DFT results

[r2SCAN] AlSnSrZn2 [I4mm, #107]: number of electrons in occupied 5p states per Sn atom = 3.8, EF-referenced center of mass of the occupied Sn 5p partial DOS = -2.50 eV